crystal  space group  system  functional  remark  result
the gas-phase protolysis Ta(OH)Br4 + H2O → Ta(OH)2Br3 + HBr  -  -  CCSD(T)//ωB97X-D3(BJ)  the same calculation in ωB97M-V missed its lab check on activation energies; its basis overbinds saddles with such heavy atoms, so the barrier is probably too low  enthalpy of the singlet transition state relative to the separated reactants at 298 K 0.3 kJ mol⁻¹
a-InGaZnO (In:Ga:Zn = 2:1:1)  -  O atom (bonded to 1 Ga and 3 Zn at 1.90 to 2.32 Å), no defects, quench #8  r²SCAN  such values missed their lab check; a learned potential made the glass  nuclear quadrupole coupling constant C_Q of ¹⁷O 2.11 MHz; EFG asymmetry parameter η 0.83
orthorhombic YF3  Pnma  H on F's site, on the 8d site with 3 Y + 8 F neighbours at a mean 2.55 Å  r2SCAN with HSE06 band edges  a further charge may be stable  upper limit of the stable charge-state range 2 e
Mo(CO)6 on clean GaAs(110)  -  intact molecule, surface coverage 0.74 nm^-2  RPBE-D3//r2SCAN+rVV10  the same calculation in r2SCAN+rVV10 missed its lab check  Ead (negative values indicate attraction to the surface) -0.44 eV
4H-SiC  P6_3mc  F–vacancy complex (F_i–V_Si), at the k site of Si, total magnetic moment 2 μ_B for q = -1 and 1 μ_B for q = -2  HSE  the spin is unsure  configuration coordinate displacement ΔQ for the -1/-2 transition 1.14 amu^½ Å; ΔR_max between charge states -1 and -2 0.19 Å
α-quartz SiO2(10-10) with 7.6 vicinal silanols per nm²  -  band of the O-H stretch of hydrogen-bonded OH bonded to Si (the higher in wavenumber of 2 such; one mode per cell) at the reacting site after the step O-H* + HfCl4 → O-HfCl3* + HCl, 1.3 nm² cell  rev-vdW-DF2  such values missed their lab check in r2SCAN+rVV10; the product may have lower forms  ω_harm 3411 cm-1
amorphous In-Ga-O with In:Ga = 1:5  -  Ga atom (neighbours O at 1.84, 1.92 and 2.02 Å; H at 1.58 Å; nearest metal Ga at 2.89 Å; 1.58 Å from the defect) at an O vacancy holding one H (charge -1; as H on metal; the missing O was bonded to 3 Ga; nearest metals Ga at 2.0 Å, Ga at 2.2 Å, Ga at 2.2 Å, Ga at 3.4 Å and In at 3.5 Å)  LAK on r2SCAN geometries  such values missed their lab check; a learned potential made the glass; it may ionize in a larger cell; metals trap two of the electrons, and in HSE06 such forms are almost never as stable as charge +1  nuclear quadrupole coupling constant C_Q of ⁷¹Ga 25.4 MHz; EFG asymmetry parameter η 0.41
InGaZnO4 quenched into the amorphous state at 3 K ps⁻¹  -  Ga atom (bonded to 5 O; 3.49 Å from the defect) at an O vacancy with one H 2.9 Å away (charge -1; as H on metal; the missing O was bonded to 3 In; the metals nearest to the vacant site are In at 1.9 Å, In at 1.9 Å, In at 2.0 Å, Zn at 2.9 Å and Ga at 3.5 Å)  HSE06 on r2SCAN geometries  such values missed their lab check; a learned potential made the glass; metals trap two of the electrons, and in HSE06 such forms are almost never as stable as charge +1; includes a lasting rearrangement of the glass  nuclear quadrupole coupling constant C_Q of ⁷¹Ga -22.0 MHz
gaseous InMeF2  -  name: difluoro(methyl)indium  binary-encounter-Bethe (BEB) theory on G0W0 levels//ωB97X-D3(BJ)  not checked against measurements  ionization rate constant Kiz for Maxwellian electrons at Te = 2 eV 7e-17 m³/s; ionization rate constant Kiz for Maxwellian electrons at Te = 3 eV 8.6e-16 m³/s; ionization rate constant Kiz for Maxwellian electrons at Te = 5 eV 7.5e-15 m³/s; ionization rate constant Kiz for Maxwellian electrons at Te = 10 eV 4.9e-14 m³/s
monoclinic ZrO2  P2_1/c  F–Ca complex (F_O–Ca_Zr), charge 0, spin 1/2, on the O site with 3 Zr at a mean 2.09 Å, about C1 symmetry, nucleus: Zr with 7 O at 2.04 to 2.35 Å, 2.06 Å from the atom with the most spin  HSE  this charge is never the stable one; the isotropic part is numerically unsure by about 3 MHz; the isotropic part lacks core polarization  ⁹¹Zr isotropic hyperfine coupling constant 16.5 MHz
PtAl  P213  free-standing 3.9 nm thick (100) film, 32 atomic layers, both faces Al/Pt-terminated and cut 0.92 Å above the next Al/Pt layer, 300 K, current along the more conductive in-plane <100> axis, by projection on atomic spheres  r²SCAN  -  proportion of conductance from surface states in the ballistic limit (weight within 5 Å of the surface exceeding 75%) 32 %
GaN(10-10), with one NH2 on each top Ga and one H on each top N, after replacing 6.1 NH2 per nm² by Br  -  removal of one surface atom as GaBr3(g), 0.99 nm² cell  HSE06//r2SCAN+rVV10  not checked against measurements; an upper bound  lowest-energy removal cost among the sites examined, any ligands taken off the surface 3.95 eV
Ti2N  P4_2/mnm  La on the Ti site  r²SCAN  not checked against measurements  dissolution energy of La with elemental bulk La and Ti as reference states 4.42 eV
bixbyite In2O3  -  H–C complex (H_i–C_O), charge 0, spin 1/2, about C1 symmetry, nucleus: H with 1 C at 1.10 Å, part of the defect, 1.1 Å from the atom with the most spin  HSE  this charge is never the stable one  smallest-magnitude principal value of the ¹H hyperfine tensor -9.58 MHz; intermediate-magnitude principal value of the ¹H hyperfine tensor -35.4 MHz; strongest principal component of the ¹H hyperfine interaction -69.7 MHz
interstitial Si atom in the vicinity of the SiO2/Si3N4 interface  -  6.6 Å into the amorphous Si3N4 from interface 2, bonded to 4 N at charge +4, bonded to 1 H + 2 N + 1 Si at charge -2, Fermi level at the VBM of amorphous Si3N4, against Si  HISS  one site in one model; its rebonding leaves an atom further out short of a bond; the defect moves or rebonds away from this site; not converged with the cell's size; not checked against measurements  E^f (q = +2) -4.79 eV; E^f (q = +1) -2.17 eV
a-InGaZnO (In:Ga:Zn = 10:1:1)  -  O atom (neighbours In at 2.05 Å (which has 5 O), In at 2.11 Å (5 O), In at 2.12 Å (6 O)), pristine, quenched model 7, 1 eV broadening, energies calibrated against the measured ZnO peak  r2SCAN with half a core hole  such values missed their lab check; a learned potential made the glass  oxygen K-edge photoabsorption onset (defined by σ reaching 0.25 Mb) 530.64 eV; O K-edge XAS intensity-weighted average energy (IWAE, 528–548 eV) 538.35 eV; photon energy of the 1st of 3 absorption maxima at the oxygen K edge 534.0 eV; energy position of oxygen K-edge XANES peak 2 of 3 539.8 eV; hν at O K-edge XAS peak 3 of 3 543.1 eV
clean, 2×1-reconstructed (001) face of silicon  -  band of the As-H stretch of AsH2 bonded to Si (the lower in wavenumber of 2 such; one mode per cell) at the reacting site after the step AsH3(g) → AsH2* + H* (at the two atoms of one dimer (bare Si and bare Sn)), in-plane cell area of 2.4 nm²  r2SCAN+rVV10  the product may have lower forms  ω_harm 2075 cm-1; Morse-corrected vibrational frequency 1982 cm-1; harmonic freq. (deuterated, H → D) 1478 cm-1
YAl3N4  Cm  Li on the Y site, ordered alloy  r²SCAN  -  Bader charge of the Li atom in charge state +2 0.86 e; Bader charge of the Li atom in charge state +1 0.86 e; Bader charge of the Li atom in charge state 0 0.85 e; Bader charge of the Li atom in charge state -1 0.87 e; Bader charge of the Li atom in charge state -2 0.87 e
CuAl2  I4/mcm  random distribution of S on the Al sublattice, Al-site fraction 18%, overall site fraction 11.9/100  GGA-PBEsol  the lattice partly rebuilt itself on relaxing  shortest S–S distance 2.90 Å; minimum S–Cu nearest-neighbor distance 2.28 Å; minimum S–Al nearest-neighbor distance 2.28 Å; shortest Cu–Cu distance 2.36 Å; minimum Cu–Al nearest-neighbor distance 2.36 Å; shortest Al–Al distance 2.60 Å
a-InGaZnO (In:Ga:Zn = 2:3:1)  -  102 O atoms, no defects, quench #5  r²SCAN  not checked against measurements; a learned potential made the glass  initial-state σ(ΔEB) of O 1s across atoms 0.38 eV; lowest initial-state O 1s BE shift relative to the site average -1.00 eV; max. initial-state O 1s BE shift (vs. the mean of these O atoms) 1.01 eV
the aqueous cleavage of the Ti-O bond of TiF3-OTi(OH)3 (a cluster model of TiO2) by OH⁻  -  3 further explicit waters, etchant at 1 mol/L, hydrolysis  r2SCAN-D4/SMD//B3LYP-D4  this method missed its lab check; the change with temperature is unreliable; rough, as its top isn't a saddle; the metal has fewer neighbors than in many solids, so may react far more easily than its film; the metal may hold too few waters; ωB97M-V's barriers on metals are below measured ones; forms with a further bridge, which can be much lower, were left out  log10 of the reaction rate per bond in 1/s from the Eyring equation at 80 °C with 1 M etchant 8.2
Si2Cl6/CoSi2(111) (Si-terminated, Si precoverage 16.1 nm⁻²)  -  in-plane cell area 1.12 nm²  r2SCAN+rVV10//rev-vdW-DF2  the same calculation in rev-vdW-DF2 missed its lab check on clean surfaces  adsorption energy, with more negative values meaning stronger binding -0.49 eV; change in E_ads with respect to the pristine surface (positive = less strongly bound) 0.02 eV
N adsorbed on clean Ru(10-10), coverage 17.4 nm⁻²  -  surface area of 0.92 nm² per cell  r2SCAN+rVV10  a rebuilt layer, which a real surface needn't reach; r2SCAN+rVV10's magnetism here may be an artefact  mean net atomic charge (Bader) of added N with 3 Ru neighbors -0.90 e; d(N-Ru), mean for added N bonded to 3 Ru 1.914 Å
In_Ta in a-TaC  -  unweighted average over sites  RPBE on r2SCAN geometries  not checked against measurements; a learned potential made the glass; some hops differ from the host atom's; only 1 site gave a value; sites were chosen for an easy hop of the host's atom  vacancy-mechanism activation energy referenced to Ta self-diffusion, ΔEm − Eb with Eb positive for attraction -0.61 eV